compound; theory; remark; result
W(110)–ZrN(110) interface; r2SCAN+rVV10; -; "work of separation 4.08 J/m²; work of adhesion (at most twice the metal's surface energy) 4.08 J/m²; contact angle 88 degrees; spacing 2.15 Å"
In(101)–HfSi₂(111) interface; r2SCAN+rVV10; -; "work of separation 1.40 J/m²; work of adhesion (at most twice the metal's surface energy) 1.03 J/m²; contact angle 0 degrees; spacing 2.02 Å"
C2/c Y2SiO5(20-1) on P-4m2 InGaSb2(100) [zincblende (110)]; r2SCAN+rVV10; -; "work of separation 0.61 J/m²; shortest distance across 2.16 Å; interface dipole -0.93 eV"
Sr₂TiO₄(001) [I4/mmm] with a CuBSe₂(101) [I4̄2d] overlayer; r2SCAN+rVV10; -; "work of separation 0.71 J/m²; shortest distance across 1.91 Å; interface dipole 2.19 eV"
Sn(100)–YPO₄(100) interface; r2SCAN+rVV10; this method failed a lab check: a work of adhesion's change between two substrates; "work of separation 0.50 J/m²; work of adhesion (at most twice the metal's surface energy) 0.50 J/m²; contact angle 99 degrees"
Cu₃Au(111)–BaSO₄(100) interface; r2SCAN+rVV10; this method failed a lab check: a work of adhesion's change between two substrates; "work of separation 0.46 J/m²; work of adhesion (at most twice the metal's surface energy) 0.46 J/m²; contact angle 136 degrees"
CrSb(101̄0) [P6₃/mmc] with a FeCo(110) [Pm3̄m] overlayer; r2SCAN+rVV10; -; "work of separation 2.74 J/m²; shortest distance across 2.50 Å; contact potential -0.02 eV"
BN(110) [F4̄3m] with a Nb₃Al₂C(110) [P4₁32] overlayer; r2SCAN+rVV10; this method failed a lab check: work of separation; work of separation 1.87 J/m²
CsPbCl₃(110) [Pm3̄m] with a RbErO₂(101̄1) [R3̄m] overlayer; r2SCAN+rVV10; -; "work of separation 0.85 J/m²; shortest distance across 2.20 Å; interface dipole -2.26 eV"
Pt(111) on YF3(010) (β-YF3 structure); r2SCAN+rVV10; this method failed a lab check: a work of adhesion's change between two substrates; "work of separation 0.45 J/m²; work of adhesion (at most twice the metal's surface energy) 0.45 J/m²; contact angle 142 degrees"
Sb₂TeSe₂(0001) [R3m] with a CdSe(101̄0) [P6₃mc] overlayer; r2SCAN+rVV10; -; "work of separation 0.31 J/m²; shortest distance across 3.19 Å"
AlInP₂(112) [P4̄m2] [zincblende (110)] with a BaSrTi₂O₆(100) [I4mm] [perovskite (110)] overlayer; r2SCAN+rVV10; -; "work of separation 1.38 J/m²; shortest distance across 1.81 Å; interface dipole -2.00 eV"